{"formula": "reaction SnCl2(g) + e⁻ → SnCl⁺(g) + Cl⁻(g) + e⁻", "xc": "r2SCAN-D4//ωB97X-D3(BJ)", "remark": "not checked against measurements", "0 K thermochemical threshold energy [eV]": 7.64}
{"formula": "diamond cubic Si", "sg": "Fd-3m", "case": "I on Si's site, charge +1, no free-carrier scattering, 1e20 defects/cm³", "xc": "PBEsol (partly with r2SCAN force constants) + T-matrix and Boltzmann transport", "remark": "the same calculation in r2SCAN missed its lab check on dopants that give free carriers; rough, as its electronic state depends on the k-points", "average defect scattering rate of 1 THz phonons from mass contrast alone [ns⁻¹]": 0.50, "average defect scattering rate of 1.5 THz phonons from mass contrast alone [ns⁻¹]": 3.9, "average defect scattering rate of 2 THz phonons from mass contrast alone [ns⁻¹]": 29, "average defect scattering rate of 3 THz phonons from mass contrast alone [ns⁻¹]": 140, "average defect scattering rate of 4 THz phonons from mass contrast alone [ns⁻¹]": 53, "average defect scattering rate of 6 THz phonons from mass contrast alone [ns⁻¹]": 51}
{"formula": "β-silicon nitride", "case": "vacant N site complexed with N-site O (Va_N–O_N), most stable geometry for each charge state", "xc": "DFT (r2SCAN)", "remark": "not checked against measurements", "lowest principal value of the force dipole tensor at defect charge q = 0 (positive when it dilates the crystal) [eV]": -11.5, "P2 (q = 0), elastic dipole tensor eigenvalue with P1 ≤ P2 ≤ P3 (positive for expansion) [eV]": -7.5, "maximum eigenvalue of the elastic dipole tensor Pij for q = 0 (positive = expansive) [eV]": 16.3}
{"formula": "H atom transfer from adsorbed CH3CH(CH3)O to the Al-terminated Al3Ti(110) surface, leaving CH3C(CH3)O*", "xc": "rev-vdW-DF2", "transition-state C–H bond length for the bond being broken [Å]": 1.85, "magnitude of the imaginary frequency at the transition state in the rigid-slab approximation [cm⁻¹]": 507, "net adsorbate charge at the transition state from Bader analysis [e]": -1.05, "ZPE(TS) − ZPE(reactant state) [eV]": -0.23}